First-principles data

The chlorine-carbon pair (Cl_C–C_Si) in 4H-silicon carbide (4H polytype, charge +3, on the Si site with 4 C at 1.88 to 1.89 Å and the C site with 4 Si at 1.88 to 1.90 Å, atom: Cl with 3 Si at 2.22 to 2.23 Å and 1 C at 2.49 Å, part of the defect) was studied in PBEsol ΔSCF on r2SCAN geometries (remark: such values missed their lab check, which had only other elements), where its core-level Cl 2p binding-energy shift (relative to Cl on C's site at charge +3) equals -0.44 eV.